{"formula": "CdCs2Pt3Tl4", "sg": "R-3m, rhombohedral", "xc": "r²SCAN", "volume [A^3/atom]": 30.4}
{"formula": "RbSe3YZn", "sg": "Cmcm, orthorhombic", "xc": "r²SCAN", "calculated bandgap [eV]": 2.60}
{"formula": "WC-gated 2.4 nm HfO2 on 0.7 nm SiO2 IL (Sc ×1 in cap plane, N ×2 in O plane)", "xc": "VASP (PBE)", "threshold voltage (Vt) [V]": 0.213, "log10 of the gate leakage current density [A/cm²]": -6.20, "channel carrier density n_s [10¹²/cm²]": 6.70, "effective work function φ_eff [eV]": 4.43}
{"formula": "IrZr2 (105) surface", "sg": "I4/mmm, tetragonal", "xc": "PBE", "surface energy per unit area [J m⁻²]": 1.75}
{"formula": "Mg3BN3", "sg": "P4/mmm", "xc": "r²SCAN", "enthalpy of formation [eV atom⁻¹]": -0.99}
{"formula": "YAgS2", "sg": "I41md", "xc": "r2SCAN+rVV10", "enthalpy of formation [eV atom⁻¹]": -1.55}
{"formula": "gamma-Nb4N3", "sg": "I4/mmm", "xc": "r²SCAN", "enthalpy of formation [eV atom⁻¹]": -1.14}
{"formula": "H2N–Si–Si(O)–OCH3 dimer structure (applied strain: −0.5%)", "xc": "Quantum ESPRESSO (PBE, equivalent core)", "ΔE_B(O 1s) [eV]": 0.20, "Si 2p binding energy shift of the left atom [eV]": 0.52}
{"formula": "AuCsPt2", "sg": "C2/m, monoclinic", "xc": "r²SCAN", "density [g/cm^3]": 10.31, "ΔE vs. competing phases [meV atom⁻¹]": 19, "cohesive energy of the solid [eV atom⁻¹]": 4.08, "density of states at the Fermi energy [per eV per atom]": 0.44}
{"formula": "GaIn3As3Sb (ε = +1%)", "xc": "PBEsol", "formation energy relative to the binaries [meV atom⁻¹]": 36.0}
{"formula": "GaAs:Zn (N_Zn = 10^18.5 cm⁻³, T_growth = 900 °C, anion share = 0.5)", "xc": "Our DFT code (r2SCAN)", "remark": "in holes, at the solubility limit", "log10 of the maximum achievable doping in cm⁻³": 20.67}
{"formula": "AlS3Y", "sg": "Pnma, orthorhombic", "case": "gap: HSE06", "xc": "the Bethe-Salpeter equation (on r2SCAN's bands, from HSE06's gap)", "first bright exciton energy (based on the HSE06 gap) [eV]": 3.29}
{"formula": "4H-SiC crystal grown in hydrogen (10^−1 bar, 2175 °C, anion share 1) with Al incorporated at 10^19.3 cm⁻³", "xc": "Our DFT code (r2SCAN)", "remark": "hydrogen from H2 or its compound with the anion, whichever gives it the lower chemical potential", "log₁₀ of the free-hole density n_h in cm⁻³": 18.54, "acceptor transition level relative to the VBM [eV]": 0.160, "chemical-potential supersaturation [eV]": -1.24}
{"formula": "F8O16Sb2Te5", "sg": "P1, triclinic", "xc": "HSE06+D3", "volume [A^3/atom]": 12.1}
{"formula": "Nb4S2TaTe2", "sg": "Cm, monoclinic", "xc": "r²SCAN", "magnetic moment [Bohr magnetons per atom]": 0.00}
{"formula": "AgLi3Te2", "sg": "Cmcm, orthorhombic", "case": "hydrogen interstitial defect", "xc": "the study of a defect (r2SCAN, against HSE06's band edges)", "defect formation energy E_f (E_F at midgap, most favorable chemical potentials) [eV]": 1.95, "ΔE_form(H_i, q = +1) at the VBM [eV]": 1.10}
{"formula": "TiNb3WSb4", "sg": "Cm", "xc": "PBE", "magnetic moment [Bohr magnetons per atom]": 0.00}
{"formula": "GaHfSb", "sg": "P4/nmm, tetragonal", "xc": "r²SCAN", "volume [A^3/atom]": 21.2}
{"formula": "YPd2Sn", "sg": "Fm-3m", "case": "(111) surface", "xc": "r²SCAN", "surface energy per unit area [J m⁻²]": 1.25}
{"formula": "potassium tetrabromoplatinate(II)", "sg": "P4/mmm, tetragonal", "xc": "derived from our DFT code (HSE06), and from the study of doping limits (r2SCAN+rVV10, against HSE06's band edges)", "width of the Fermi-level window between the doping limits [eV]": 1.64}
{"formula": "EuNi2Si2", "sg": "I4/mmm, tetragonal", "xc": "r²SCAN", "enthalpy of formation [eV atom⁻¹]": -0.69}
{"formula": "BaAuSn", "sg": "Pnma", "xc": "PBE", "magnetic moment [Bohr magnetons per atom]": 0.00}
{"formula": "Cu3LiS4Si", "sg": "Pnma, orthorhombic", "case": "phosphorus replacing sulfur", "xc": "the study of a defect in HSE06 (on r2SCAN+rVV10's structures)", "HSE06 defect acceptor level above the VBM [eV]": 0.39, "deepest defect level from the nearest band edge (HSE06) [eV]": 0.39}
{"formula": "Ge5O14Pb3Zn", "sg": "P321, trigonal", "xc": "r²SCAN", "enthalpy of formation [eV atom⁻¹]": -1.67}